Q: What does DFT-LDA give for ScInY2N4 in Cm?
A: The computed direct band gap is 1.239 eV.

Q: What does HSE06 hybrid DFT give for ZrSi2 in P21/m?
A: The DOS within ~0.4 eV of EF is 0.233 states/eV per atom.

Q: What does DFT (PBEsol) give for PbSnS2 in C2/m (remark: without LO-TO splitting)?
A: The highest optical phonon frequency at Γ is 230 cm⁻¹.

Task: estimate the DFT-LDA result for Rb2ZnSnTe4 in I-42m.
Answer: hole effective mass mh* harmonically averaged over directions 0.627 m₀, GH 12.88 GPa, modulus of elasticity (Hill average) 32.55 GPa, elastic constant C11 38.38 GPa and elastic constant C12 15.22 GPa

Q: What does PET-OMat-S (machine-learned potential) give for Ag2GeSeTe2 in Cmc21?
A: The ΔEf is -0.12 eV/atom.

Task: estimate the r2SCAN meta-GGA result for HfSiO4 in P21/m.
Answer: ΔEf -3.31 eV/atom
When HfSiO4 (hafnon (zircon structure), I41/amd) is measured, the formation enthalpy is -2050.6 kJ/mol (298 K, drop solution calorimetry).

Task: estimate the r2SCAN+SOC result for RuB2 in Pmmn (biaxial ε∥ = +0.5%, (100) plane).
Answer: DOS within ~0.2 eV of EF 0.188 states/eV per atom, E_strain 0.905 meV per atom and average in-plane normal stress (+ tensile, − compressive) 3.346 GPa

Task: estimate the MS1 result for Li4MgN2 in R-3m.
Answer: volume per atom 10.5 Å³ per atom

Q: What does DFT (PBEsol) give for Al3NP2 in P3m1 (remark: doubtful: the gap is so narrow that the bands may be crossed or inverted)?
A: The computed direct band gap is 0.024 eV.

Q: What does HSE06 hybrid DFT give for Eu4Pt in P2/m?
A: The total magnetic moment per atom is 5.77 μB/atom.

Q: What does HSE06 hybrid DFT give for KSmTe2 in R-3m (remark: doubtful)?
A: The computed energy band gap is 0.39 eV.

Q: What does DFT (PBEsol) give for ordered In0.4Al0.6N in I-4m2 (fixed In2Ga3N5 cell) (remark: without LO-TO splitting)?
A: The highest optical phonon frequency at Γ is 706 cm⁻¹.

Task: estimate the PBEsol+D3(BJ) result for Cd3Hg5S6Se2 in P3m1 (remark: doubtful: it includes the strain energy of another functional's geometry).
Answer: ΔEf -0.36 eV/atom

Task: estimate the r2SCAN meta-GGA result for YAlV2O8 in I-4.
Answer: hole effective mass mh* harmonically averaged over directions 1.738 m₀

Task: estimate the DFT-LDA result for Pb4SSe2Te in R3m.
Answer: ΔEf -0.49 eV/atom

Task: estimate the PBEsol+SOC result for Pb2FeO2F2 in I4/mmm.
Answer: DOS within ~0.2 eV of EF 0.300 states/eV per atom, maximum local spin moment 3.134 μB and maximum absolute local orbital moment 0.069 μB

Task: estimate the DFT (PBEsol) result for Ga5PAs2Sb2 in R3m (fixed In5PAs2Sb2 cell).
Answer: computed energy band gap 0.00 eV

Q: What does PET-OMat-S (machine-learned potential) give for CaPbTi2O6 in Pmm2?
A: The GH is 36.69 GPa, the modulus of elasticity (Hill average) is 93.38 GPa, the Poisson's ratio (Voigt–Reuss–Hill average) is 0.273, the polycrystalline longitudinal sound velocity is 4.680 km s⁻¹, the transverse sound velocity vt of the polycrystalline aggregate is 2.617 km s⁻¹ and the θD from elastic constants is 363.3 K.

Q: What does HSE06 hybrid DFT give for BaSrNb2O6 in Fm-3m (at 2.5 GPa)?
A: The volume per atom is 13.1 Å³ per atom.

Task: estimate the r2SCAN meta-GGA result for Li2YScSe2S2 in P2/m.
Answer: hole effective mass mh* harmonically averaged over directions 0.600 m₀, highest zone-center phonon frequency of the computed cell 331.5 cm⁻¹ and formation energy referenced to the P2/m phases of Li2YScSe4 and Li2YScS4 3.148 meV per atom

Q: What does GFN1-xTB (tight binding) give for Ga3AlAs3Sb in R3m (shear strain of +2.4% between the [0001] and [1-100] directions)?
A: The E_strain is -0.332 meV per atom and the shear stress is 0.250 GPa.

Task: estimate the HSE06+D3(BJ) result for Bi3SbS4F4 in Pm.
Answer: hole effective mass mh* harmonically averaged over directions 1.226 m₀ and highest zone-center phonon frequency of the computed cell 356.9 cm⁻¹

Task: estimate the DFT (PBEsol) result for Na2AcYS4 in P2/m (at 6 GPa).
Answer: volume per atom 21.8 Å³ per atom

Q: What does DFT (PBEsol) give for Ta5Ni2 in I4/mmm?
A: The ΔEf is -0.12 eV/atom.

Q: What does r2SCAN+D3(BJ) give for GePTe3 in R-3 (remark: doubtful: it relaxed to a cell whose proportions differ from the given one's by over 8%)?
A: The volume per atom is 32.1 Å³ per atom.

Q: What does DFT (PBEsol) give for InYTe2 in R3m?
A: The GH is 18.77 GPa, the modulus of elasticity (Hill average) is 47.18 GPa, the elastic constant C11 is 49.90 GPa, the elastic constant C12 is 17.57 GPa, the elastic constant C13 is 23.06 GPa and the elastic constant C33 is 68.99 GPa.

Task: estimate the HSE06 hybrid DFT result for Hf3Pd3Cu2AuIn3 in Imm2.
Answer: volume per atom 17.5 Å³ per atom

Task: estimate the DFT (PBEsol) result for YInN2 in I41/amd.
Answer: volume per atom 13.5 Å³ per atom

Task: estimate the DD-PBE0 result for AlBN2 in Pmn21 (biaxial ε∥ = -0.5%, (001) plane).
Answer: computed energy band gap 6.07 eV

Task: estimate the PBEsol+SOC result for HfTaCu in I4mm.
Answer: DOS within ~0.2 eV of EF 1.119 states/eV per atom and average Fermi velocity 3.052 10⁵ m/s

Q: What does DFT (PBEsol) give for Ti2Sn3C5 in R3m?
A: The volume per atom is 14.5 Å³ per atom.

Q: What does DFT (PBEsol) give for BaZn3Ga in I4mm?
A: The computed energy band gap is 0.00 eV.